Simulation summary

Q: What does r2SCAN meta-GGA give for the arsenic dangling bond backed by one indium and two gallium atoms in the vicinity of the Al2O3/In0.5Ga0.5As(110) interface (1.0 Å into the In0.5Ga0.5As from interface 1, the upper (110) face of In0.5Ga0.5As against Al2O3, total charge 0, reaction: among the atoms of As• + HCl, a step that breaks As-Ga, Al-O, Al-O, Al-O, Al-Cl and O-H and forms As-Cl, Ga-O, Al-O, Al-H, O-Al, Al-O and Al-H) (remark: one path at one site in one model; may include a change elsewhere in the stack; the reactants have a lower arrangement; not checked against measurements)?
A: The energy of the initial state relative to the neutral dangling bond alone and HCl in the gas is 0.22 eV.